DFT results

Task: estimate the transition-state theory on rev-vdW-DF2//r2SCAN+rVV10 result for the reaction benzotriazole → C6H4N3* + H* (by N-H scission) on amorphous Al2O3 with 7.2 OH/nm² (supercell area 1.11 nm², p_gas = 10 Pa) (remark: this method missed its lab check on sticking probabilities; a higher saddle may lie on the way; includes a surface proton's move; one patch of a glass that a learned potential made; other bonds change too; the product can fall back, so it assumes a further step that takes 1 s; the slab has a lower form; with estimated vibrations).
Answer: log₁₀ of the net reaction rate per surface site (s⁻¹) at 150 °C, side reactions ignored -7.5, log₁₀ of the net reaction rate per surface site (s⁻¹) at 250 °C, side reactions ignored -7.7, log₁₀ of the net reaction rate per surface site (s⁻¹) at 350 °C, side reactions ignored -8.9 and log₁₀ of the net reaction rate per surface site (s⁻¹) at 450 °C, side reactions ignored -9.7